Computed values

compound & space group & theory & result \\
\hline
CoCr$_2$GeO$_6$ & R3, no. 146 & r2SCAN+U & density of states effective mass for electrons 3.3 m_0; conduction-band effective DOS at 300 K 1.5e+20 cm⁻³; energy of the next same-spin conduction band above the lowest conduction band 0.34 eV; energy of the opposite-spin conduction band minimum above the CBM 0.79 eV; valence-band hole effective mass 11 m_0; valence-band density-of-states effective mass 16 m_0 \\
C$_8$H$_{10}$ & P2$_1$/c, no. 14 & r2SCAN+rVV10 & average QTAIM charge of C -0.03 e; average QTAIM charge of H 0.03 e \\